Simulation summary

We ran HSE on a neutral Ge-on-Si antisite (site 2 of 3) in Sn6Ge7Si3 (space group Pm) (32-atom cell) and found that its calculated gap between filled and empty levels is 0.000 eV. We ran HSE on rhombohedral Y3C2 (space group No. 166) and found that its density of states within about 0.2 eV of the Fermi level is 0.208 states/eV per atom.